LDA predicts that scandium-doped wurtzite AlN (8.33% of cation sites) ((0001) film at -3% biaxial strain, one quasi-random Al44Sc4N48 cell) (remark: the same calculation in r2SCAN+rVV10 missed its lab check) has an ε_∞,⊥ of 4.65 and an optical dielectric constant along the c-axis of 4.91.

r2SCAN+rVV10 predicts that wurtzite-structure AlN containing 8.33 at.% zinc and 8.33 at.% titanium relative to total cations ((0001) film at +2% biaxial strain, one quasi-random Al40Zn4Ti4N48 cell) (remark: this method missed its lab check) has an ε_∞,⊥ of 4.76 and an optical dielectric constant along the c-axis of 5.13.

r2SCAN+rVV10 gives antimony-doped wurtzite AlN (16.7% of cation sites) (stress-free, one quasi-random Al40Sb8N48 cell) (remark: this method missed its lab check) an ε_∞,⊥ of 6.14 and an optical dielectric constant along the c-axis of 7.01.

r2SCAN+rVV10 gives wurtzite AlN:Mg (6.25% of cation sites) with compensating N vacancies (2.08% of N sites) (stress-free, one quasi-random Al45Mg3N47 cell) (remark: this method missed its lab check) an ε_∞,⊥ of 4.27 and an optical dielectric constant along the c-axis of 4.50.

LDA gives gadolinium-doped wurtzite GaN (25% of cation sites) (stress-free, one quasi-random Ga36Gd12N48 cell) (remark: the same calculation in r2SCAN+rVV10 missed its lab check) an ε_∞,⊥ of 6.52 and an optical dielectric constant along the c-axis of 6.57.

LDA predicts that wurtzite-structure Al0.75Sc0.25N containing 4.17 at.% zinc and 4.17 at.% zirconium relative to total cations (stress-free, one quasi-random Al32Sc12Zr2Zn2N48 cell) (remark: the same calculation in r2SCAN+rVV10 missed its lab check) has an ε_∞,⊥ of 5.43 and an optical dielectric constant along the c-axis of 5.73.

LDA predicts that yttrium-doped wurtzite AlN (33.3% of cation sites) ((0001) film at 0% biaxial strain, one quasi-random Al32Y16N48 cell) (remark: the same calculation in r2SCAN+rVV10 missed its lab check) has an ε_∞,⊥ of 5.63 and an optical dielectric constant along the c-axis of 5.71.

r2SCAN+rVV10 gives wurtzite-structure Al0.75Sc0.25N containing 2.08 at.% magnesium and 2.08 at.% zirconium relative to total cations (stress-free, one quasi-random Al34Sc12ZrMgN48 cell) (remark: this method missed its lab check) an ε_∞,⊥ of 4.87 and an optical dielectric constant along the c-axis of 5.09.

r2SCAN+rVV10 gives wurtzite-structure GaN containing 8.33 at.% magnesium and 8.33 at.% titanium relative to total cations ((0001) film at 0% biaxial strain, one quasi-random Ga40Mg4Ti4N48 cell) (remark: this method missed its lab check) an ε_∞,⊥ of 5.61 and an optical dielectric constant along the c-axis of 5.85.

r2SCAN+rVV10 gives wurtzite-structure ZnO containing 4.17 at.% lithium and 4.17 at.% yttrium relative to total cations (stress-free, one quasi-random Zn44Li2Y2O48 cell) (remark: this method missed its lab check) an ε_∞,⊥ of 4.23 and an optical dielectric constant along the c-axis of 4.28.

r2SCAN gives wurtzite Al0.75Sc0.25N with Hf on 8.33% of the cation sites and C on 8.33% of the anion sites (stress-free, one quasi-random Al32Sc12Hf4C4N44 cell) (remark: the same calculation in r2SCAN+rVV10 missed its lab check) an ε_∞,⊥ of 5.27 and an optical dielectric constant along the c-axis of 5.72.

PBEsol predicts that wurtzite ZnO with Se on 8.33% of the anion sites (stress-free, Zn48O44Se4 cell) (remark: the same calculation in r2SCAN+rVV10 missed its lab check) has an ε_∞,⊥ of 5.60 and an optical dielectric constant along the c-axis of 5.84.

LDA predicts that wurtzite Ga0.75Sc0.25N with Lu on 4.17% of the cation sites (stress-free, one quasi-random Ga34Sc12Lu2N48 cell) (remark: the same calculation in r2SCAN+rVV10 missed its lab check) has an ε_∞,⊥ of 6.12 and an optical dielectric constant along the c-axis of 6.28.

LDA predicts that wurtzite AlN with Ca on 4.17% of the cation sites and Zr on 4.17% of the cation sites (stress-free, one quasi-random Al44Ca2Zr2N48 cell) (remark: the same calculation in r2SCAN+rVV10 missed its lab check) has an ε_∞,⊥ of 4.73 and an optical dielectric constant along the c-axis of 4.96.

r2SCAN gives indium-doped wurtzite GaN (4.17% of cation sites) (stress-free, one quasi-random Ga46In2N48 cell) (remark: the same calculation in r2SCAN+rVV10 missed its lab check) an ε_∞,⊥ of 5.46 and an optical dielectric constant along the c-axis of 5.62.

HSE06 gives dysprosium-doped wurtzite AlN (16.7% of cation sites) (stress-free, one quasi-random Al40Dy8N48 cell) (remark: the same calculation in r2SCAN+rVV10 missed its lab check) an ε_∞,⊥ of 4.61 and an optical dielectric constant along the c-axis of 4.75.